Crystal	Space group	System	Method	Surface energy [J/m²]
tetragonal F1 O3 Sc1 Sr2	P4/nmm	(101) slab, terminated by O (out of ScO), with Sc (out of ScO) and OF beneath	r2SCAN	0.8
Y2PdGa	P21/m	(100) surface, ending in Ga over Y	r2SCAN	1.3
tetragonal Al2 Bi1 Sb1	I-42d	(110) slab, Al2 Bi1 Sb1-terminated, with Al2 Bi1 Sb1 beneath	r²SCAN+rVV10	0.7
CoSO4	Pnma	(011) surface, ending in O over half a plane of Co and O	r²SCAN+U	0.6
orthorhombic Ga1 Pt1 Y1	Pnma	(100) slab, Y-terminated, with Ga beneath	r2SCAN	1.4
KSm(SO4)2·H2O	P21/c	(110) surface, ending in O over KO and KH	r2SCAN	0.4
monoclinic Cu1 Sb3 Sn2	Cc	(010) slab, Sb-terminated, with CuSnSb beneath	r²SCAN+rVV10	0.7
orthorhombic Ge1 Mg6 Sn2	Immm	(110) slab, terminated by 3 Mg, with Sn<sub>2</sub>Ge beneath	r2SCAN	0.5
tetragonal C4 Sc3	P4/mnc	(100) slab, terminated by Sc (out of Sc3C3), with C (out of ScC3), 2 Sc, ScC2 (out of ScC3), 2 C, Sc2C3 (out of Sc3C3), C4 Sc3 and Sc3C3 beneath	r2SCAN	1.6
tetragonal B2 Mn1 W2	P4/mbm	(201) slab, B-terminated, with W beneath	r2SCAN	3.1
SrPtAs	P63/mmc	(0001) surface, ending in half a plane of Sr over PtAs	r2SCAN	1.1
Ag2RhF5	Cmcm	(010) surface, ending in 2 F over 2 Ag	r2SCAN	0.4